Calculated properties

Al₂MgGeN₄ (space group I4̄2m) by G0W0 from r2SCAN (with r2SCAN's spin-orbit coupling added) => calculated direct QP gap minus fundamental QP gap (G_0W_0, SOC included) 0.00 eV
SnTi₂O₆ (space group P4₂/mnm) by G0W0 from r2SCAN (with r2SCAN's spin-orbit coupling added) => calculated direct QP gap minus fundamental QP gap (G_0W_0, SOC included) 0.00 eV
AlAcO₃ (space group Pm3̄m) by G0W0 from r2SCAN (with r2SCAN's spin-orbit coupling added) => calculated direct QP gap minus fundamental QP gap (G_0W_0, SOC included) 0.00 eV
InMg₂SbN₄ (space group Pmn2₁) by G0W0 from r2SCAN (with r2SCAN's spin-orbit coupling added) => calculated direct QP gap minus fundamental QP gap (G_0W_0, SOC included) 0.00 eV
pyrochlore Hf₂Y₂O₇ by G0W0 from r2SCAN (with r2SCAN's spin-orbit coupling added) => calculated direct QP gap minus fundamental QP gap (G_0W_0, SOC included) 0.00 eV
chalcopyrite ZnGeP₂ (space group I4̄2d) by G0W0 from r2SCAN (with r2SCAN's spin-orbit coupling added) => calculated direct QP gap minus fundamental QP gap (G_0W_0, SOC included) 0.11 eV
Ba2GeAs2 (space group P21/c) by G0W0 from r2SCAN (with r2SCAN's spin-orbit coupling added) => calculated direct QP gap minus fundamental QP gap (G_0W_0, SOC included) 0.24 eV
SrTiTeO6 (space group P312) by G0W0 from r2SCAN (with r2SCAN's spin-orbit coupling added) => calculated direct QP gap minus fundamental QP gap (G_0W_0, SOC included) 0.23 eV
MoLuO₄ (space group P1̄) by G0W0 from r2SCAN (with r2SCAN's spin-orbit coupling added) => calculated direct QP gap minus fundamental QP gap (G_0W_0, SOC included) 0.09 eV
InZn₂AgS₄ (space group I4̄) by G0W0 from r2SCAN (with r2SCAN's spin-orbit coupling added) => calculated direct QP gap minus fundamental QP gap (G_0W_0, SOC included) 0.00 eV
InRbTe₂ (space group I4/mcm) by G0W0 from r2SCAN (with r2SCAN's spin-orbit coupling added) => calculated direct QP gap minus fundamental QP gap (G_0W_0, SOC included) 0.49 eV
In₂ZnTe₄ (space group I4̄) by G0W0 from r2SCAN (with r2SCAN's spin-orbit coupling added) => calculated direct QP gap minus fundamental QP gap (G_0W_0, SOC included) 0.00 eV
AlAgGeSe₄ (space group I4̄) by G0W0 from r2SCAN (with r2SCAN's spin-orbit coupling added) => calculated direct QP gap minus fundamental QP gap (G_0W_0, SOC included) 0.00 eV
orthorhombic LaBO₃ by G0W0 from r2SCAN (with r2SCAN's spin-orbit coupling added) => calculated direct QP gap minus fundamental QP gap (G_0W_0, SOC included) 0.03 eV
defect chalcopyrite ZnGa2Te4 (space group I-4) by G0W0 from r2SCAN (with r2SCAN's spin-orbit coupling added) => calculated direct QP gap minus fundamental QP gap (G_0W_0, SOC included) 0.14 eV